Computed values

Q: What does r2SCAN with a full core hole give for an O atom (neighbours Ga at 1.80 Å (which has 4 O), In at 2.06 Å (5 O), Zn at 2.19 Å (5 O)) in low-density amorphous InGaZnO4 (5.24 g/cm³) (sample 5, generated by quenching, no defect introduced, smeared by 1 eV, energy axis anchored to the peak position measured for ZnO) (remark: such values missed their lab check; a learned potential made the glass)?
A: The onset of the O K-edge absorption (where the cross-section reaches 0.25 Mb) is 531.44 eV, the centroid of the O K-edge absorption (over 528 to 548 eV) is 538.50 eV, the peak energy of the O K-edge absorption (1st of 3 peaks) is 533.7 eV, the peak energy of the O K-edge absorption (2nd of 3 peaks) is 537.3 eV and the peak energy of the O K-edge absorption (3rd of 3 peaks) is 544.0 eV.